Calculated properties

Within PBEsol, ZrNb2Mn (Immm) is found to have an isotropic aggregate V_S of 2.490 km s⁻¹ and a Debye temperature derived from elastic moduli of 327.3 K.

Within r²SCAN, Mn2CrSn (F-43m) is found to have an average volume per atom of 17 Å³/atom.

BaCaMo2N2 (P-4m2) was studied in PBEsol (remark: without LO-TO splitting), where its ω_max(Γ) equals 476 cm-1.

ZnSnAsSb (I212121, No. 24) was studied in PBEsol, where its G_H equals 26.71 GPa, its aggregate Young's modulus Y (VRH) equals 68.63 GPa, its Poisson's ratio (Voigt–Reuss–Hill average) equals 0.285, its polycrystalline longitudinal elastic wave velocity v_l equals 3.959 km s⁻¹, its isotropic aggregate V_S equals 2.173 km s⁻¹ and its Debye temperature derived from elastic moduli equals 237.7 K.